{"formula": "bare Si(100), with buckled dimers (p(2×2))", "case": "I atom (bonded to Si of the surface) of reacted SiH2I2 (split into H2ISi (on Si) and I (on Si)), coverage 0.85 per nm²", "xc": "r²SCAN on r²SCAN+rVV10 geometries", "remark": "other products may be lower", "initial-state Bader charge of I (no core hole) [e]": -0.54, "QTAIM charge of I in the presence of the core hole, including the hole's charge [e]": 0.07, "increase in the adsorbate's Bader electron population with the core hole (an overestimate of the charge transfer)": 0.31}